Calculated properties

Q: What does LAK give for Na4H2ClBr [P2/m, #10] (under 6 GPa)?
A: The calculated band gap is 4.82 eV.

Q: What does HSE06 give for CaMgSeS [Amm2, #38] ([010] axis strained by -3.6%, remaining dimensions unchanged)?
A: The calculated band gap is 3.61 eV.